trigonal La7BiO12 in P3m1, No. 156 by r2SCAN+rVV10 => enthalpy of formation -3.44 eV/atom
orthorhombic vanadium(II) phosphate (V3(PO4)2) in Cmce, No. 64 by r2SCAN+U => D_calc 4.23 g/cc, formation energy with respect to competing phases 25 meV per atom